First-principles data

Hf$_{0.5}$Zr$_{0.5}$O$_2$ (polar orthorhombic Pca2₁) doped with Tm on 6.25% of the cation sublattice and charge-balanced by vacancies on 1.56% of O sites, stress-free, one quasi-random Hf15Zr15Tm2O63 cell; r2SCAN+rVV10 (remark: not checked against measurements); Hill average of the bulk modulus, K$_H$: 216 GPa; G$_H$: 106 GPa
polar orthorhombic (Pca21) Hf0.5Zr0.5O2 with Pr on 12.5% of the cation sites and compensating vacancies on 3.12% of the O sites, stress-free, one quasi-random Hf14Zr14Pr4O62 cell; r2SCAN+rVV10 (remark: not checked against measurements); Hill average of the bulk modulus, K$_H$: 197 GPa; G$_H$: 86 GPa
polar orthorhombic (Pca21) ZrO2 with Sr on 6.25% of the cation sites and Nb on 12.5% of the cation sites, stress-free, one quasi-random Zr26Nb4Sr2O64 cell; DFT-LDA (remark: not checked against measurements); Hill average of the bulk modulus, K$_H$: 211 GPa; G$_H$: 95 GPa
polar orthorhombic Hf$_{0.75}$Zr$_{0.25}$O$_2$ (space group 29) with a cation-site Ti fraction of 3.12%, stress-free, one quasi-random Hf23Zr8TiO64 cell; r2SCAN+rVV10 (remark: not checked against measurements); Hill average of the bulk modulus, K$_H$: 217 GPa; G$_H$: 117 GPa
tetragonal P42/nmc Hf$_{0.5}$Zr$_{0.5}$O$_2$ with Al substituting 6.25% of the cation sites and F substituting 3.12% of the anion sites, stress-free, one quasi-random Hf15Zr15Al2O62F2 cell; r2SCAN+rVV10 (remark: not checked against measurements); Hill average of the bulk modulus, K$_H$: 178 GPa; G$_H$: 50 GPa
polar orthorhombic (Pca21) HfO2 with Sr on 3.12% of the cation sites and Mo on 3.12% of the cation sites, stress-free, one quasi-random Hf30SrMoO64 cell; HSE (remark: not checked against measurements); Hill average of the bulk modulus, K$_H$: 176 GPa; G$_H$: 104 GPa
HfO$_2$ (polar orthorhombic Pca2₁) doped with Ho on 12.5% of the cation sublattice and charge-balanced by vacancies on 3.12% of O sites, stress-free, one quasi-random Hf28Ho4O62 cell; DFT-LDA (remark: not checked against measurements); Hill average of the bulk modulus, K$_H$: 224 GPa; G$_H$: 94 GPa
monoclinic (P21/c) Hf$_{0.5}$Zr$_{0.5}$O$_2$ with Se on 1.56% of the anion sites, stress-free, one quasi-random Hf16Zr16O63Se cell; r2SCAN+rVV10 (remark: not checked against measurements); Hill average of the bulk modulus, K$_H$: 180 GPa; G$_H$: 99 GPa
yttrium–germanium co-doped tetragonal HfO$_2$ (P42/nmc), on 12.5% and 6.25% of cation sites respectively, with 3.12% of O sites vacant as compensation, stress-free, one quasi-random Hf26Y4Ge2O62 cell; r2SCAN+rVV10 (remark: not checked against measurements; the tetragonal cell is distorted, and is tetragonal only on average); Hill average of the bulk modulus, K$_H$: 194 GPa; G$_H$: 45 GPa